DFT results

At the harmonic transition-state theory on r2SCAN+rVV10//rev-vdW-DF2 level, the loss of one Br atom from adsorbed MoO2Br2 to the Mo(110) surface, leaving MoO2Br* and Br*, at a NH precoverage of 10.7 per nm² (supercell area of 1.12 nm²) (remark: the same calculation in rev-vdW-DF2 missed its lab check on clean surfaces' barriers; the barrier may be far too high, as the path may not begin at the reactant's lowest pose; the saddle has no imaginary mode on a rigid slab; the layer rearranges into a higher form than its reference, and a lower one may exist; may be too fast, as any rise to the separated fragments isn't counted) shows a log10 of the reactive uptake coefficient at 300 °C, excluding site blocking by the layer of 0.0.

According to harmonic transition-state theory on optB88-vdW//rev-vdW-DF2, the reaction CH3CH2OH* → CH3CH2O* + H* on Ru(0001) precovered with 1.9 (EtCp) per nm² (1.59 nm² cell) (remark: the same calculation in rev-vdW-DF2 missed its lab check on clean surfaces' barriers; any barrier to entering the layer is left out) has a log10 of the reactive uptake coefficient at 300 °C, excluding site blocking by the layer of -1.2.